Q: What does r²SCAN-L give for Cu at the Ni position (Cu_{Ni}) in NiBiTe in Pmn21, No. 31 (1-in-8 replacement) (remark: doubtful: it includes the strain energy of another functional's geometry)?
A: The ΔE_sub is 0.4 eV.

Q: What does TM give for TaNi(001) in P4/nmm, No. 129 (11.5 Å slab)?
A: The work function is 4.6 eV.